First-principles data

| crystal | symmetry | system | theory | remark | result |
|---|---|---|---|---|---|
| amorphous HfO2 with 6.7 OH per nm² | - | N atom (bonded to N and O) of intact adsorbed N2O, coverage 0.84 per nm² | PBEsol ΔSCF on r2SCAN+rVV10 geometries | not checked against measurements; one small patch, and a learned potential made the glass; less sure, as electrons probably drifted into a level that the hole pulls down; functionals disagree widely | core-level N 1s binding-energy shift (relative to N bonded to N and O in gaseous N2O) -2.53 eV |
| beta-Si3N4 | P63/m | N vacancy (VN), charge -1, on the N site with 3 Si at 1.73 to 1.74 Å, atom: N with 3 Si at 1.68 to 1.73 Å, 3.1 Å from the defect | PBEsol ΔSCF on r2SCAN geometries | such values missed their lab check | N 1s XPS chemical shift vs. the equivalent site in the defect-free crystal -1.03 eV; N 1s core-level binding energy shift relative to the average over N sites in the perfect crystal -0.94 eV |
| Si3N4 with an overlayer of SiO2 | - | N atom (bonded to 3 Si at 1.71 to 1.74 Å; 4.6 Å from the defect's centre; 1.8 Å into the amorphous Si3N4 from the interface) at an O vacancy (charge 0; 1.4 Å into the amorphous SiO2 from the interface) in a stack | PBEsol ΔSCF on HSE06 geometries | atoms' shifts narrowly missed their lab check; one small model of the interface; atoms move off their sites | N 1s core-level shift (CLS) referenced to the same atom in the defect-free cell -0.19 eV; N 1s core-level shift in the initial-state approximation, with respect to the same atom in the absence of the defect -0.19 eV; N 1s ΔBE, final-state part (with defect minus without, same atom) 0.00 eV |
| bare NiAl(110) | - | N atom (bonded to 2 C and Hf; one of 2 alike) of intact adsorbed Hf(NMe2)4, coverage 1.08 per nm² | r2SCAN ΔSCF on r2SCAN+rVV10 geometries | not checked against measurements; the hole is probably overscreened in this small cell | vacuum-referenced N 1s binding-energy shift (work function of the adsorbate-free surface added) vs. N bonded to 2 C and Hf in gas-phase tetrakis(dimethylamino)hafnium -0.02 eV; final-state (screening) part of the N 1s shift (relative to N bonded to 2 C and Hf in gaseous Hf(NMe2)4, after adding the adsorbate-free surface's work function) -1.57 eV |
| amorphous SiO2 with 4.1 Si-CH3 groups/nm² | - | N atom (in a molecule with no bond to the surface; bonded to H, N and C; donating an H bond to O) of intact adsorbed benzotriazole, at a coverage of 0.69/nm² | r2SCAN ΔSCF on r2SCAN+rVV10 geometries | not checked against measurements; one small patch, and a learned potential made the glass | core-level N 1s binding-energy shift (relative to N bonded to H, C and N in gaseous benzotriazole) -1.47 eV; initial-state part of the N 1s shift (relative to N bonded to H, C and N in gaseous benzotriazole) -0.50 eV; final-state (screening) part of the N 1s shift (relative to N bonded to H, C and N in gaseous benzotriazole) -0.97 eV |
| clean TiN(100) | - | N atom (bonded to 2 C and Si, and to Ti of the surface) of intact adsorbed trimethyl(pyrrolidino)silane, at a coverage of 0.86/nm² | RPBE ΔSCF on r2SCAN+rVV10 geometries | not checked against measurements; the hole is probably overscreened in this small cell | core-level N 1s binding-energy shift (relative to N bonded to 2 C and Si in gaseous SiMe3(NC4H8), after adding the adsorbate-free surface's work function) -0.47 eV |
| Mo(110) with one threefold-site O atom per two top-layer Mo atoms (2×1 periodicity) | - | N atom (in C6H16NSi; bonded to 2 C and Si) of reacted SiH3(NiPr2) (split into C6H16NSi (on O) and H (on Mo)), at a coverage of 0.89/nm² | RPBE ΔSCF on r2SCAN+rVV10 geometries | not checked against measurements; other products may be lower; the hole is probably overscreened in this small cell | N 1s core-level shift with respect to gaseous SiH3(NiPr2) (its N bound to 2 C and Si) after addition of the adsorbate-free surface work function -0.27 eV |
| gallium arsenide (GaAs) | - | H-N pair (H_i–N_As), charge +1, atom: N with 1 H at 1.03 Å and 3 Ga at 2.07 Å, part of the defect | r2SCAN ΔSCF | such values missed their lab check; one k-point can split like atoms by about 0.3 eV | N 1s core-level binding energy shift relative to substitutional N on the As site in charge state 0 0.81 eV; initial-state N 1s binding-energy shift with respect to the N_As defect with charge 0 0.25 eV; final-state contribution to the N 1s core-level shift relative to N on the As site in charge state 0 0.56 eV |
| clean a-InGaZnO4 slab | - | N atom (in C6H18N3Ti; bonded to 2 C and Ti, and to Zn of the surface; one of 2 alike) of reacted Ti(NMe2)4 (split into C6H18N3Ti (on O and Zn) and C2H6N (on Ga)), at a coverage of 0.86/nm² | HSE06 ΔSCF on r2SCAN+rVV10 geometries | not checked against measurements; one small patch, and a learned potential made the glass; other products may be lower | N 1s BE shift (ref. N bonded to 2 C and Ti in TDMAT gas) 1.95 eV |
| bare Ru(0001) | - | N atom (in C2H6N; bonded to 2 C, and to 2 Ru of the surface) of reacted Sn(NMe2)4 (split into C6H18N3Sn (on Ru) and C2H6N (on Ru)), coverage 0.99 per nm² | PBEsol ΔSCF on r2SCAN+rVV10 geometries | not checked against measurements; other products may be lower | work-function-corrected N 1s binding energy shift (adsorbate-free surface Φ added) from N bonded to 2 C and Sn in tetrakis(dimethylamido)tin(IV) vapour 0.29 eV |
| Si3N4 on polar Al0.25Ga0.75N surfaces | - | N atom (bonded to 1 H at 1.04 Å, 2 Si at 1.78 to 1.89 Å and 1 Ga at 2.17 Å; 1.5 Å into the amorphous Si3N4 from the interface at the metal face (0001) of Al0.25Ga0.75N) in a stack | r2SCAN ΔSCF on HSE06 geometries | atoms' shifts narrowly missed their lab check; one small model of the interface; includes this model's interface dipole | ΔE_B(N 1s) referenced to the average line position inside the Al0.25Ga0.75N 1.38 eV |
| AlN(0001) with NH3 adsorbed on a quarter of the first-layer Al atoms and NH2 on all the others | - | surface N atom (bonded to 3 H and Al; donating 3 H bonds to N; level with the surface's top heavy atom; one of 3 alike) | PBEsol ΔSCF on r2SCAN+rVV10 geometries | its lab check passed, but had no case like this; the slab has an unscreened polarization field; the slab's own field lowers the top's lines by roughly 0.55 eV against the substrate's | nitrogen 1s core-electron binding energy shift (ΔCEBE) from the same level in the substrate 2.43 eV |
| rutile SnO2 | P42/mnm | N on O's site next to Sb on Sn's site, charge 0, atom: N with 1 Sb at 1.96 Å and 2 Sn at 2.03 to 2.04 Å, part of the defect | HSE06 ΔSCF on r2SCAN geometries | such values missed their lab check | N 1s core-level binding energy shift relative to substitutional N on the O site in charge state -1 0.92 eV |
| clean C54-TiSi2(001) | - | N atom (bonded to O and N, and to Si and Ti of the surface) of intact adsorbed N2O, at a coverage of 0.64/nm² | PBEsol ΔSCF on r2SCAN+rVV10 geometries | not checked against measurements; the thin slab distorts; the surface is metastable, as it has a lower form; at best metastable, as a reacted form is lower | core-level N 1s binding-energy shift (relative to N bonded to N and O in gaseous N2O, after adding the adsorbate-free surface's work function) -8.37 eV |
| bare RuAl(110) | - | N atom (bonded to N) of intact adsorbed N2, coverage 1.00 per nm² | PBEsol ΔSCF on r2SCAN+rVV10 geometries | not checked against measurements | N 1s binding energy plus the adsorbate-free surface's work function, minus the same level's binding energy for N bonded to N in gas-phase N2 -6.46 eV |
| Si | - | N-As pair (NSi–AsSi), charge 0, atom: N with 3 Si at 1.83 Å, part of the defect | r2SCAN ΔSCF | such values missed their lab check; one k-point can split like atoms by about 0.3 eV | N 1s core-level binding energy shift relative to substitutional N on the Si site in charge state -1 0.44 eV; initial-state N 1s binding-energy shift with respect to the N_Si defect with charge -1 0.32 eV; final-state contribution to the N 1s core-level shift relative to N on the Si site in charge state -1 0.12 eV |